DFT results

Task: estimate the DFT-r2SCAN result for the Σ13 (320)[001] symmetric tilt grain boundary in rutile SnO2 (remark: from thin grains and few k-points, so it can be tenths of an eV off; may depend on the cell's size).
Answer: highest occupied level relative to the bulk valence band maximum -0.05 eV and lowest empty level relative to the bulk conduction band minimum -0.24 eV

Task: estimate the DFT-PBEsol result for the Σ35 (513)[11-2] symmetric tilt grain boundary in rock-salt MgO (remark: from thin grains and few k-points, so it can be tenths of an eV off; the two grains' band edges are offset, which narrows the gap).
Answer: highest occupied level relative to the bulk valence band maximum 0.02 eV and lowest empty level relative to the bulk conduction band minimum -0.92 eV

Q: What does DFT-r2SCAN give for the Σ39 (111) twist grain boundary in diamond-cubic Si (remark: from thin grains and few k-points, so it can be tenths of an eV off)?
A: The highest occupied level relative to the bulk valence band maximum is -0.11 eV and the lowest empty level relative to the bulk conduction band minimum is 0.11 eV.

Task: estimate the DFT-PBEsol result for the (-201) twin domain boundary in β-Ga2O3 (remark: from thin grains and few k-points, so it can be tenths of an eV off).
Answer: highest occupied level relative to the bulk valence band maximum 0.09 eV and lowest empty level relative to the bulk conduction band minimum -0.02 eV

Q: What does DFT-PBEsol give for the (-121) twin interface in monoclinic ZrO2 (remark: from thin grains and few k-points, so it can be tenths of an eV off; the two grains' band edges are offset, which narrows the gap; a lower structure may exist)?
A: The highest occupied level relative to the bulk valence band maximum is 0.00 eV and the lowest empty level relative to the bulk conduction band minimum is 0.18 eV.

Q: What does DFT-PBEsol give for the Σ67 (337)[1-10] symmetric tilt grain boundary in diamond-cubic C (remark: from thin grains and few k-points, so it can be tenths of an eV off; a lower structure may exist)?
A: The highest occupied level relative to the bulk valence band maximum is -0.28 eV and the lowest empty level relative to the bulk conduction band minimum is -0.34 eV.

Q: What does DFT-r2SCAN give for the (401)[010] symmetric tilt grain boundary in rutile TiO2 (remark: from thin grains and few k-points, so it can be tenths of an eV off; the two grains' band edges are offset, which narrows the gap; may depend on the cell's size; a lower structure may exist; the boundary is a wide layer)?
A: The highest occupied level relative to the bulk valence band maximum is -0.21 eV and the lowest empty level relative to the bulk conduction band minimum is 0.11 eV.

Q: What does DFT-r2SCAN give for the Σ3 [1-10] (55-7)/(-1-13) asymmetrical tilt grain boundary in diamond-structure germanium (remark: from thin grains and few k-points, so it can be tenths of an eV off; the two grains' band edges are offset, which narrows the gap; a lower structure may exist; may depend on the cell's size)?
A: The highest occupied level relative to the bulk valence band maximum is -0.13 eV and the lowest empty level relative to the bulk conduction band minimum is -0.06 eV.

Task: estimate the DFT-r2SCAN result for the (11-23) twin boundary in corundum Al2O3 (remark: from thin grains and few k-points, so it can be tenths of an eV off; the two grains' band edges are offset, which narrows the gap).
Answer: highest occupied level relative to the bulk valence band maximum 0.81 eV and lowest empty level relative to the bulk conduction band minimum -0.18 eV

Task: estimate the DFT-PBEsol result for the (103) twin interface in monoclinic HfO2 (remark: from thin grains and few k-points, so it can be tenths of an eV off; the two grains' band edges are offset, which narrows the gap; a lower structure may exist; may depend on the cell's size).
Answer: highest occupied level relative to the bulk valence band maximum 0.10 eV and lowest empty level relative to the bulk conduction band minimum 0.32 eV